DFT results

Task: estimate the r²SCAN result for LuYAsSb (R3m) (on the lattice of LaYAsSb).
Answer: density of states within about 0.2 eV of the Fermi level 0.089 states/eV per atom, shear modulus (Hill average) 37.08 GPa, Young's modulus (Hill average) 86.48 GPa, elastic constant C11 90.23 GPa, elastic constant C12 18.67 GPa and elastic constant C13 19.41 GPa

Q: What does PET-OMAD-S (machine-learned potential) give for monoclinic Ag$_{6}$Ge$_{2}$O$_{7}$ (P2$_{1}$) (-1% uniaxial strain along [001])?
A: The energy relative to the unstrained cell is 0.079 meV/atom and the uniaxial stress, positive in tension is -0.245 GPa.

Q: What does SevenNet-0 (machine-learned potential) give for orthorhombic Zn$_{5}$Ir$_{6}$Al (Immm) (+1% uniaxial strain along [100])?
A: The energy relative to the unstrained cell is 0.580 meV/atom and the uniaxial stress, positive in tension is 1.456 GPa.

Q: What does SCAN0 give for C16H12N8Te2 (P-1)?
A: The calculated band gap is 3.65 eV.